Computed values

Within revTPSS, monoclinic cesium indium antimonide (Cs2InSb) in P21/m (+1% strain along the [010] axis, no transverse cell relaxation) is found to have a hole mass (harmonic mean over directions) of 1.295 m_e.
hexagonal platinum tin silicide (Pt2SnSi2) in P63/mmc was studied in HSE03+SOC, where its volume equals 17.5 Å³/atom.
hexagonal molybdenum cobalt germanide (MoCoGe) in P63mc (at 6 GPa) was studied in LDA (remark: doubtful: it includes the strain energy of another functional's geometry), where its enthalpy relative to the Pnma structure equals 84.64 meV/atom.
cubic Pb2CoSbO6 in Fm-3m was studied in WC (remark: doubtful: the cells may be in different spin or electronic states, so their differences needn't come from the stated change), where its net moment equals 0.38 μB/atom.
Within SCAN+rVV10, orthorhombic cesium rubidium magnesium hydride (CsRbMgH4) in Cmcm is found to have a calculated smallest direct gap of 3.671 eV.
monoclinic cobalt aluminum chloride (CoAlCl6) in C2 was studied in HSE06, where its calculated band gap equals 3.39 eV.
monoclinic LiPO2 in P21/m was studied in MS2, where its calculated smallest direct gap equals 3.913 eV.
Within r2SCAN+D3(BJ), monoclinic NbPtSe3Te in Cm is found to have a volume of 23.4 Å³/atom.
Within PBEsol, rhombohedral indium gallium arsenide (In6GaAs7) in R3 is found to have a lowest optical phonon at the zone centre (negative if imaginary) of 54.84 cm⁻¹.
orthorhombic hafnium rhodium phosphide (HfRhP) in Pnma was studied in HSE06, where its energy of formation equals -1.47 eV/atom.
Within r2SCAN+D3(BJ)-ATM, monoclinic C6H14N2 in P21/c ((001)-plane biaxial strain: +2.25%) is found to have a mean electron mass of 1.38 m_e.
Within PBEsol, monoclinic silver zinc gallium sulfide (AgZn2GaS4) in C2 is found to have an energy relative to the I-42m order of 10.16 meV/atom.